DFT results

Calculations on the reaction Rh(C2H4)2Cp(g) + 18 HCOOH(g) → Rh(s) + 27 CO(g) + 31/2 H2(g) + 9 H2O(g) with RPBE//rev-vdW-DF2 (remark: this method missed its lab check, putting depositions too far uphill) yield a reaction energy (electronic) of 23.59 eV, a reaction Gibbs energy at 200 °C with all gaseous species at partial pressures of 1 bar of -2.86 eV, a reaction Gibbs energy at 300 °C with all gaseous species at partial pressures of 1 bar of -7.42 eV and a reaction Gibbs energy at 400 °C with all gaseous species at partial pressures of 1 bar of -11.98 eV.
With r2SCAN+rVV10//rev-vdW-DF2, we obtain for the reaction Ru(acac)2(CO)2(g) + 19/2 O2(g) → Ru(s) + 6 CO2(g) + 6 CO(g) + 7 H2O(g) (acac: acetylacetonate) (remark: this method missed its lab check, putting depositions too far uphill) a reaction energy (electronic) of -31.03 eV, a reaction Gibbs energy at 200 °C with all gaseous species at partial pressures of 1 bar of -37.27 eV, a reaction Gibbs energy at 300 °C with all gaseous species at partial pressures of 1 bar of -38.51 eV and a reaction Gibbs energy at 400 °C with all gaseous species at partial pressures of 1 bar of -39.75 eV.